Calculated properties

Task: estimate the r²SCAN on HSE06 geometries result for N replacing O complexed with Ca replacing Zr (N_O–Ca_Zr) in monoclinic ZrO2 (charge +2, spin 1/2, on the O site with 3 Zr at a mean 2.09 Å, about C1 symmetry, nucleus: Zr with 7 O at 2.04 to 2.32 Å, 3.12 Å from the atom with the most spin).
Answer: quadrupole coupling eQVzz/h of ⁹¹Zr -36.5 MHz and net spin on the atom (in its Voronoi cell) 0.011 electrons